Calculated properties

Formula; Case; Method; Remark; Result
amorphous HfO2 with 6.7 OH per nm²; "reaction Ru(tmm)(CO)3 → Ru(tmm)(CO)2* + CO (Ru(tmm)(CO)3 = tricarbonyl(trimethylenemethane)ruthenium) at a full inhibitor layer of 3-hexyne (bound by hexyne + H* → C6H11*; 2.5 per nm²), 1.19 nm² cell"; rev-vdW-DF2//r2SCAN+rVV10; "not checked against measurements; a higher saddle may lie on the way; from a constrained structure, not a true saddle; one patch of a glass that a learned potential made"; "apparent activation energy relative to the separated reactants 3.11 eV; reaction barrier from the adsorbed state 3.67 eV; inhibitor-induced shift in transition-state energy (inhibited minus uninhibited surface, each at its best site) 2.22 eV"
compacted amorphous SiO₂; reaction Si-O + H2O → Si-OH + H-O of one molecule with one Si-O bond, min. found across such bonds; PBE0-D3(BJ) on r2SCAN+rVV10 geometries; "barely checked against measurements; the glass is a bond-switching model; probably about 0.2 eV too low, to judge by coupled cluster on molecules"; transition state energy ETS (referenced to the free gas and pristine glass) 0.07 eV